First-principles data

At the LAK on r²SCAN geometries level, an In atom (bonded to 6 O; to 5 O without the defect; 3.81 Å from the defect) at an O vacancy holding two H (charge 0; as two H on metals; the missing O was bonded to 1 In and 2 Zn; nearest metals Zn at 2.2 Å, In at 2.2 Å, Zn at 2.4 Å, In at 2.9 Å and Zn at 3.2 Å) in a-In–Ga–Zn–O with cation ratio In:Ga:Zn = 2:1:3 (remark: such values missed their lab check, which had only other elements; a learned potential made the glass; the sign means little, as η is near 1) shows a quadrupole coupling C_Q of ¹¹⁵In of 161 MHz.
At the DFT (r2SCAN) level, an In atom (bonded to 5 O at 2.01 to 2.38 Å) in non-crystalline In2O3 (defect-free, quenched sample 4) (remark: such values missed their lab check, which had only other elements; a learned potential made the glass) shows a quadrupole coupling C_Q of ¹¹⁵In of -258 MHz and a field-gradient asymmetry η of 0.47.
According to DFT (r2SCAN), an In atom (bonded to 5 O and 1 H; to 6 O without the defect; 2.00 Å from the defect) at an O vacancy holding one H (charge -1; as H on metal; the missing O was bonded to 3 In and 1 Ga; nearest metals In at 1.7 Å, Ga at 2.2 Å, In at 2.2 Å, Ga at 2.5 Å and Ga at 3.5 Å) in amorphous In-Ga-O with In:Ga = 2:1 (remark: such values missed their lab check, which had only other elements; a learned potential made the glass; metals trap two of the electrons, and in HSE06 such forms are almost never as stable as charge +1) has a quadrupole coupling C_Q of ¹¹⁵In of 259 MHz and a field-gradient asymmetry η of 0.22.
At the DFT (r2SCAN) level, an In atom (with a share of the trapped electrons; neighbours O at 2.12, 2.18, 2.26 and 2.31 Å; nearest metal In at 2.84 Å; 2.08 Å from the defect) at an O vacancy (charge 0; the missing O was bonded to 2 In, 1 Ga and 1 Zn; nearest metals In at 2.0 Å, In at 2.1 Å, Ga at 2.4 Å, Zn at 2.4 Å and In at 3.2 Å) in non-crystalline InGaZnO4 (remark: such values missed their lab check, which had only other elements; a learned potential made the glass) shows a quadrupole coupling C_Q of ¹¹⁵In of -298 MHz and a field-gradient asymmetry η of 0.82.
According to LAK on r²SCAN geometries, an In atom (bonded to 6 O; 3.84 Å from the defect) at an O vacancy holding one H (charge -1; as H on metal; the missing O was bonded to 4 In; nearest metals In at 2.2 Å, In at 2.2 Å, In at 2.2 Å, In at 2.3 Å and In at 3.6 Å) in amorphous In-Ga-Zn oxide (In:Ga:Zn = 10:1:1) (remark: such values missed their lab check, which had only other elements; a learned potential made the glass; it may ionize in a larger cell; metals trap two of the electrons, and in HSE06 such forms are almost never as stable as charge +1) has a quadrupole coupling C_Q of ¹¹⁵In of 154 MHz.
At the DFT (r2SCAN) level, an In atom (bonded to 5 O at 2.05 to 2.22 Å) in amorphous In-Ga-Zn oxide (In:Ga:Zn = 4:2:3) (defect-free, quenched sample 3) (remark: such values missed their lab check, which had only other elements; a learned potential made the glass) shows a quadrupole coupling C_Q of ¹¹⁵In of 207 MHz and a field-gradient asymmetry η of 0.68.
According to r²SCAN with semicore states, an In atom (bonded to 5 O at 2.03 to 2.31 Å) in amorphous In-Ga-O with In:Ga = 1:1 (defect-free, quenched sample 4) (remark: such values missed their lab check, which had only other elements; a learned potential made the glass) has a quadrupole coupling C_Q of ¹¹⁵In of -392 MHz.
According to HSE06 on r²SCAN geometries, an In atom (bonded to 6 O; 3.94 Å from the defect) at interstitial H (charge +1; as a hydroxyl; nearest metals In at 2.4 Å, In at 2.8 Å, Zn at 2.8 Å, In at 2.8 Å and In at 2.9 Å) in amorphous In-Ga-Zn oxide (In:Ga:Zn = 3:1:1) (remark: such values missed their lab check, which had only other elements; a learned potential made the glass) has a quadrupole coupling C_Q of ¹¹⁵In of -180 MHz.
According to DFT (r2SCAN), an In atom (bonded to 6 O at 2.12 to 2.34 Å) (the lower in coupling of 2 such) in amorphous In-Ga-Zn oxide (In:Ga:Zn = 2:2:1) (defect-free, quenched sample 7) (remark: such values missed their lab check, which had only other elements; a learned potential made the glass) has a quadrupole coupling C_Q of ¹¹⁵In of 123 MHz and a field-gradient asymmetry η of 0.57.
At the LAK on r²SCAN geometries level, an In atom (bonded to 5 O; 3.94 Å from the defect) at interstitial H (charge -1; as H on metal; nearest metals In at 1.8 Å, In at 2.1 Å, Zn at 2.6 Å, Ga at 3.1 Å and In at 3.2 Å) in a-In–Ga–Zn–O with cation ratio In:Ga:Zn = 3:1:2 (remark: such values missed their lab check, which had only other elements; a learned potential made the glass; usually not the lowest form at this charge) shows a quadrupole coupling C_Q of ¹¹⁵In of -206 MHz.
According to HSE06 on r²SCAN geometries, an In atom (with a share of the trapped electrons; neighbours O at 2.08, 2.15, 2.26 and 2.31 Å; nearest metal In at 2.87 Å; 2.76 Å from the defect) at interstitial H (charge -1; as a hydroxyl; nearest metals Zn at 2.5 Å, Zn at 2.6 Å, Zn at 2.7 Å, In at 2.8 Å and Zn at 3.0 Å) in amorphous In-Zn oxide (In:Zn = 1:1) (remark: such values missed their lab check, which had only other elements; a learned potential made the glass; it may ionize in a larger cell; metals trap two of the electrons, and in HSE06 such forms are almost never as stable as charge +1; includes a lasting rearrangement of the glass) has a quadrupole coupling C_Q of ¹¹⁵In of 191 MHz and a field-gradient asymmetry η of 0.75.
According to DFT (r2SCAN), an In atom (bonded to 5 O; 3.49 Å from the defect) at interstitial H (charge +1; as a hydroxyl; nearest metals In at 2.7 Å, In at 2.7 Å, In at 2.8 Å, In at 3.2 Å and Ga at 3.4 Å) in a-In–Ga–Zn–O with cation ratio In:Ga:Zn = 2:1:1 (remark: such values missed their lab check, which had only other elements; a learned potential made the glass) has a quadrupole coupling C_Q of ¹¹⁵In of -69 MHz and a field-gradient asymmetry η of 0.46.